Simulation summary

[OFR2] LaNiAs in No. 109: V/N = 20.0 Å3/atom
[r²SCAN] TaMo5 in No. 2: V/N = 16.0 Å3/atom